## isolated slab with 8 metal-atom layers built from bulk ferroelectric Pca21 HfO2 in the (111) orientation, polarization along c, H2O adsorbed on both sides, 4 per side per 45 Å² surface cell
r2SCAN on r2SCAN+rVV10 geometries results
remark: not checked against measurements
E_rel of the parent crystal (reference: bulk monoclinic P21/c): 61.7 meV per cation